Computed values

According to HSE06 on r²SCAN geometries, Sb-substituted β-Ga2O3 (C2/m, Sb on Ga sites, Sb/(Sb+Ga) = 4.17 at.%, 1.6×10²¹ cm⁻³) (ordered array of neutral impurities, 6 nearest-neighbor O, pure host's r2SCAN lattice, local symmetry Cs, spin-orbit coupling neglected) (remark: not checked against measurements; another form is close in energy, and other methods may prefer it) has a calculated mean energy of the in-gap impurity band above the valence band maximum of 2.72 eV, a calculated lower edge of the in-gap impurity band relative to the VBM of 2.41 eV, a calculated upper edge of the in-gap impurity band relative to the VBM of 2.80 eV, an in-gap impurity band filling of 100 %, a Sb site-projected character of the impurity band (IB) within the bandgap of 36 % and a contribution from the neighbours of Sb to the impurity band in the band gap of 52 %.